{"formula": "AlInS3", "sg": "#148", "xc": "PBE", "a-axis length [Å]": 6.344, "lattice constant c [Å]": 17.30}
{"formula": "MoTa2W2", "sg": "#107", "case": "at a (001) biaxial strain of +3%", "xc": "LDA", "near-Fermi-level density of states (DOS, window half-width ≈ 0.4 eV) [states/eV per atom]": 0.581}
{"formula": "AgCo6In4Pd", "sg": "#25", "xc": "SevenNet-0 (machine-learned potential)", "ΔHf [eV per atom]": 0.2}
{"formula": "(0 0 1) PdSeTe surface", "sg": "#12", "case": "5.8 Å slab", "xc": "LDA", "theoretical VBM–CBM gap [eV]": 0.0}
{"formula": "Bi2Te3", "sg": "#166", "case": "sheet, 1-layer", "xc": "PBE+D3(BJ)", "ΔHf [eV per atom]": -0.1}
{"formula": "Fe", "sg": "Fm-3m", "case": "(001) surface, 3.6 Å film", "xc": "PBEsol", "WF [eV]": 4.8, "experiment": "Fe (bcc, Im-3m): work function = 4.68 eV (single crystal, (001) face)"}
{"formula": "AuP3Zn", "sg": "#12", "case": "Al(Zn), dopant: Al, 16.7%", "xc": "PBEsol", "a-axis length [Å]": 5.984, "unit-cell edge length b [Å]": 14.73, "lattice constant c [Å]": 4.613, "mean distance between the dopant and its 6 nearest neighbours [Å]": 2.633, "relative change in volume per atom [%]": -0.236}
{"formula": "MgSn2GeO4", "case": "sheet", "xc": "HSE06", "remark": "doubtful: it includes the strain energy of another functional's geometry", "enthalpy of mixing from the two-dimensional end members MgSn3O4 and MgGe3O4 of the same structure type [meV per atom]": 8.024}